First-principles data

When La2Sn (space group Pnma) is calculated with r²SCAN, the lightness (L*) is 78, the CIELAB a* (+ red, − green) is 1, the color parameter b* is 3 and the chroma (C*ab) is 4.
We ran r²SCAN+rVV10 on Cs3Ag2CaBr9 (space group P-3m1) and found that its lightness (L*) is 39, its CIELAB a* (+ red, − green) is 33, its color parameter b* is 29 and its chroma (C*ab) is 44.
We ran r²SCAN on ZrNiIn5 (space group P4/mmm) and found that its lightness (L*) is 81, its CIELAB a* (+ red, − green) is -3, its color parameter b* is -1 and its chroma (C*ab) is 4.
When Pt3CuSn (space group C2/c) is calculated with r²SCAN, the lightness (L*) is 79, the CIELAB a* (+ red, − green) is 1, the color parameter b* is 7 and the chroma (C*ab) is 7.
When Sr2Cu3AgP4 (space group P-4m2) is calculated with r²SCAN, the lightness (L*) is 60, the CIELAB a* (+ red, − green) is 12, the color parameter b* is -7 and the chroma (C*ab) is 14.
When LaB2C2 (space group I4/mcm) is calculated with r²SCAN, the lightness (L*) is 59, the CIELAB a* (+ red, − green) is 3, the color parameter b* is -2 and the chroma (C*ab) is 4.
We ran r²SCAN on Ca2RhPd3Sn4 (space group P-4m2) and found that its lightness (L*) is 82, its CIELAB a* (+ red, − green) is 3, its color parameter b* is 13 and its chroma (C*ab) is 13.
We ran r²SCAN+rVV10 on La5Sn2OSe (space group P4/mmm) and found that its lightness (L*) is 69, its CIELAB a* (+ red, − green) is 0.00, its color parameter b* is 4 and its chroma (C*ab) is 4.